Simulation summary

Task: estimate the DFT-r2SCAN result for La4AuZn2Al in C2/m.
Answer: theoretical density 7.020 g/cm³, average nearest-neighbor distance ⟨dNN⟩ 3.208 Å, cell parameter a 9.226 Å, length of lattice vector b 16.07 Å, unit-cell parameter c 9.217 Å and β (conventional cell) 109.0 deg

Q: What does DFT-r2SCAN give for Y2AlCo2Ir in C2/m?
A: The theoretical density is 8.646 g/cm³, the average nearest-neighbor distance ⟨dNN⟩ is 2.631 Å, the cell parameter a is 8.425 Å, the length of lattice vector b is 5.322 Å, the unit-cell parameter c is 5.096 Å and the β (conventional cell) is 120.1 deg.

Q: What does DFT-r2SCAN give for Fe2CoNiPt2 in Amm2?
A: The theoretical density is 13.35 g/cm³, the average nearest-neighbor distance ⟨dNN⟩ is 2.459 Å, the average bond length from Co to its 11 closest atoms is 2.606 Å and the average bond length from Ni to its 11 closest atoms is 2.607 Å.

Q: What does DFT-r2SCAN give for RbSc5Te4Se4 in Cm?
A: The theoretical density is 4.627 g/cm³, the average nearest-neighbor distance ⟨dNN⟩ is 2.821 Å, the cell parameter a is 20.79 Å, the length of lattice vector b is 4.037 Å, the unit-cell parameter c is 10.09 Å and the β (conventional cell) is 105.5 deg.

Q: What does DFT-r2SCAN give for TiNb2C in Pmn21?
A: The theoretical density is 6.881 g/cm³, the average nearest-neighbor distance ⟨dNN⟩ is 2.139 Å, the cell parameter a is 4.553 Å, the length of lattice vector b is 3.018 Å, the unit-cell parameter c is 8.630 Å and the average bond length from Nb to its 2 closest atoms is 2.203 Å.

Task: estimate the DFT-PBEsol result for Li6Be3SiGe2 in Imm2.
Answer: theoretical density 2.767 g/cm³, average nearest-neighbor distance ⟨dNN⟩ 2.489 Å, cell parameter a 4.091 Å, length of lattice vector b 12.27 Å, unit-cell parameter c 5.784 Å and average bond length from Si to its 8 closest atoms 2.489 Å

Q: What does DFT-r2SCAN give for ordered CdPbP1.5Sb0.5 in C2?
A: The theoretical density is 6.068 g/cm³, the average nearest-neighbor distance ⟨dNN⟩ is 2.622 Å, the cell parameter a is 13.72 Å, the length of lattice vector b is 6.139 Å, the unit-cell parameter c is 6.198 Å and the β (conventional cell) is 116.5 deg.

Q: What does DFT-r2SCAN give for TiNb2Co4Ge4 in Imm2?
A: The theoretical density is 8.412 g/cm³, the average nearest-neighbor distance ⟨dNN⟩ is 2.409 Å, the cell parameter a is 3.722 Å, the length of lattice vector b is 6.487 Å, the unit-cell parameter c is 12.42 Å and the average bond length from Ti to its 6 closest atoms is 2.725 Å.

Task: estimate the DFT-PBEsol result for Pt2AgIrCu4Al12 in Cm.
Answer: theoretical density 6.859 g/cm³, average nearest-neighbor distance ⟨dNN⟩ 2.487 Å, cell parameter a 21.55 Å, length of lattice vector b 4.175 Å, unit-cell parameter c 7.242 Å and β (conventional cell) 109.5 deg

Q: What does DFT-HSE06 give for ordered Cd0.25Zn0.75Se0.25S0.5Te0.25 in Imm2?
A: The theoretical density is 4.962 g/cm³, the average nearest-neighbor distance ⟨dNN⟩ is 2.450 Å, the cell parameter a is 8.162 Å, the length of lattice vector b is 8.223 Å, the unit-cell parameter c is 11.55 Å and the average bond length from Se to its 4 closest atoms is 2.528 Å.

Task: estimate the DFT-r2SCAN result for ordered Ba2.5Sr0.5LaIn4 in I4/mmm.
Answer: theoretical density 5.676 g/cm³, average nearest-neighbor distance ⟨dNN⟩ 3.540 Å, cell parameter a 5.886 Å, unit-cell parameter c 33.29 Å, average bond length from Sr to its 8 closest atoms 3.564 Å and average bond length from Ba to its 8 closest atoms 3.696 Å

Task: estimate the DFT-r2SCAN result for Nb6TaMo4Ti in Immm.
Answer: theoretical density 9.518 g/cm³, average nearest-neighbor distance ⟨dNN⟩ 2.773 Å, cell parameter a 4.583 Å, length of lattice vector b 6.468 Å, unit-cell parameter c 13.77 Å and average bond length from Mo to its 8 closest atoms 2.794 Å

Q: What does DFT-r2SCAN give for KHfBr3 in P63/mmc?
A: The theoretical density is 5.035 g/cm³, the average nearest-neighbor distance ⟨dNN⟩ is 2.921 Å, the cell parameter a is 7.932 Å, the unit-cell parameter c is 5.535 Å and the average bond length from Br to its 2 closest atoms is 2.772 Å.

Task: estimate the DFT-r2SCAN result for HfZrTi4N6 in Cm.
Answer: theoretical density 7.263 g/cm³, average nearest-neighbor distance ⟨dNN⟩ 2.113 Å, cell parameter a 9.738 Å, length of lattice vector b 4.367 Å, unit-cell parameter c 6.172 Å and β (conventional cell) 108.2 deg

Task: estimate the DFT-HSE06 result for Cs2Rb2Na4SeS3 in I4mm.
Answer: theoretical density 3.233 g/cm³, average nearest-neighbor distance ⟨dNN⟩ 3.083 Å, cell parameter a 6.790 Å, unit-cell parameter c 15.68 Å, average bond length from S to its 4 closest atoms 2.841 Å and average bond length from Se to its 4 closest atoms 2.931 Å

Q: What does DFT-r2SCAN give for MoRu3 in P63/mmc?
A: The theoretical density is 11.86 g/cm³, the average nearest-neighbor distance ⟨dNN⟩ is 2.676 Å, the cell parameter a is 5.463 Å, the unit-cell parameter c is 4.324 Å and the average bond length from Mo to its 12 closest atoms is 2.704 Å.

Q: What does DFT-r2SCAN give for Zr3Te2Se in R32?
A: The theoretical density is 7.334 g/cm³, the average nearest-neighbor distance ⟨dNN⟩ is 2.855 Å, the cell parameter a is 6.472 Å, the unit-cell parameter c is 11.38 Å, the average bond length from Te to its 6 closest atoms is 2.890 Å and the average bond length from Se to its 6 closest atoms is 2.843 Å.

Q: What does DFT-r2SCAN give for TiVS4 in I41md?
A: The theoretical density is 3.402 g/cm³, the average nearest-neighbor distance ⟨dNN⟩ is 2.303 Å, the cell parameter a is 8.184 Å, the unit-cell parameter c is 6.618 Å, the average bond length from Ti to its 6 closest atoms is 2.395 Å and the average bond length from V to its 6 closest atoms is 2.346 Å.

Task: estimate the rVV10 result for TiSn2S4Te2 in Cm.
Answer: theoretical density 4.669 g/cm³, average nearest-neighbor distance ⟨dNN⟩ 2.607 Å, cell parameter a 14.40 Å, length of lattice vector b 3.760 Å, unit-cell parameter c 8.969 Å and β (conventional cell) 101.5 deg

Q: What does DFT-r2SCAN give for Ca2CoCu2O5 in Cmmm?
A: The theoretical density is 4.863 g/cm³, the average nearest-neighbor distance ⟨dNN⟩ is 2.016 Å, the cell parameter a is 3.874 Å, the length of lattice vector b is 19.01 Å, the unit-cell parameter c is 3.211 Å and the average bond length from Cu to its 4 closest atoms is 1.928 Å.

Task: estimate the DFT-r2SCAN result for ordered Ca2Mg0.5Cd0.5PAs in Cm.
Answer: theoretical density 3.424 g/cm³, average nearest-neighbor distance ⟨dNN⟩ 2.726 Å, cell parameter a 16.04 Å, length of lattice vector b 4.231 Å, unit-cell parameter c 7.273 Å and β (conventional cell) 90.21 deg

Q: What does DFT-r2SCAN give for SrPt4Sb4P2 in Cc?
A: The theoretical density is 9.720 g/cm³, the average nearest-neighbor distance ⟨dNN⟩ is 2.522 Å, the cell parameter a is 9.086 Å, the length of lattice vector b is 8.510 Å, the unit-cell parameter c is 12.53 Å and the β (conventional cell) is 91.53 deg.

Q: What does DFT-r2SCAN give for Ba2Sc2O2Te3 in C2/m?
A: The theoretical density is 5.324 g/cm³, the average nearest-neighbor distance ⟨dNN⟩ is 2.418 Å, the cell parameter a is 14.07 Å, the length of lattice vector b is 4.241 Å, the unit-cell parameter c is 9.553 Å and the β (conventional cell) is 121.5 deg.

Task: estimate the DFT-r2SCAN result for Fe2PtB2 in P4/mbm.
Answer: theoretical density 10.90 g/cm³, average nearest-neighbor distance ⟨dNN⟩ 2.063 Å, cell parameter a 5.580 Å, unit-cell parameter c 3.214 Å and average bond length from Pt to its 4 closest atoms 2.251 Å